Simulation summary

| Compound | Space group | System | Theory | Result |
|---|---|---|---|---|
| KLiBr₃ | #167 | - | DFT (PBE) | mass density 3.268 g/cm^3; mean nearest-neighbour distance 2.846 Å; cell parameter a 7.896 Å; lattice parameter c 16.14 Å; average distance from the Li site to its 6 nearest neighbors 2.687 Å |
| cubic SrNbO₃ | - | -1% uniaxial strain along [001] | DFT (PBEsol) | mass density 5.904 g/cm^3; mean nearest-neighbour distance 2.164 Å; smallest first-neighbour distance of niobium 1.986 Å; maximum first-shell Nb–neighbour separation r_max 2.011 Å; average strain perpendicular to the loading direction 0.233 % |